Calculated properties

Calculations on CsEuF3 in Pm-3m with GGA-PBE yield a magnetic moment of 1.39 μB per atom.
Calculations on strontium dichromate in P4$_{2}$/nmc, no. 137 with r²SCAN yield a magnetic moment of 0.00 μB per atom.
Calculations on ZrReSi in P-62m with GGA-PBE yield a magnetic moment of 0.00 μB per atom.
With r2SCAN+rVV10, we obtain for CaY$_{2}$Te$_{4}$ in R$\bar{3}$m, no. 166 a magnetic moment of 0.00 μB per atom.
With r2SCAN+rVV10, we obtain for nickel thiocyanate in C2/m, no. 12 a magnetic moment of 0.00 μB per atom.
Calculations on K2NaNiF6 in Fm-3m with r2SCAN+U yield a magnetic moment of 0.30 μB per atom.
With r2SCAN+rVV10, we obtain for Lu2Te3 in Fddd a magnetic moment of 0.00 μB per atom.
With r²SCAN, we obtain for LiMgMn$_{2}$S$_{4}$ in Imma, no. 74 (remark: the magnetic order is undecided) a magnetic moment of 0.00 μB per atom.
With r²SCAN, we obtain for Cs$_{2}$CuO$_{2}$ in Imma, no. 74 a magnetic moment of 0.00 μB per atom.
Calculations on CsTlSe in Pnma, no. 62 with GGA-PBE yield a magnetic moment of 0.00 μB per atom.
With GGA-PBE, we obtain for hexagonal Ru2SbU in No. 194 a magnetic moment of 0.00 μB per atom.
With r²SCAN, we obtain for ScTaMoO7 in P31c a magnetic moment of 0.00 μB per atom.
With GGA-PBE, we obtain for sodium tetraiodoaluminate in F222, no. 22 a magnetic moment of 0.00 μB per atom.
Calculations on UAu$_{2}$Cd$_{2}$ in I4/mmm, no. 139 with GGA-PBE yield a magnetic moment of 0.00 μB per atom.
Calculations on BiSn2Se2I3 in C2/m with r2SCAN+rVV10 yield a magnetic moment of 0.00 μB per atom.
With r²SCAN, we obtain for CrNi$_{3}$B$_{4}$ in Cmc2$_{1}$, no. 36 a magnetic moment of 0.22 μB per atom.
With r²SCAN, we obtain for Sr2NiOsO6 in P21/c a magnetic moment of 0.40 μB per atom.
With r²SCAN, we obtain for scacchite (manganese(II) chloride) in R$\bar{3}$m, no. 166 a magnetic moment of 0.00 μB per atom.
Calculations on Fr$_{2}$NaLaCl$_{6}$ in P$\bar{3}$m1, no. 164 with r2SCAN0 yield a magnetic moment of 0.00 μB per atom.
Calculations on Li5OCl3 in P63/mcm with r²SCAN yield a magnetic moment of 0.00 μB per atom.
With r²SCAN, we obtain for G-phase Nb$_{6}$Fe$_{16}$Si$_{7}$ in Fm$\bar{3}$m, no. 225 a magnetic moment of 0.00 μB per atom.
With r2SCAN+U, we obtain for Ba3FeO4 in R-3c a magnetic moment of 0.00 μB per atom.
Calculations on HfOsAl$_{2}$ in Fm$\bar{3}$m, no. 225 with r²SCAN yield a magnetic moment of 0.00 μB per atom.
With r2SCAN+U, we obtain for Pt2CrO6 in P21/c a magnetic moment of 0.22 μB per atom.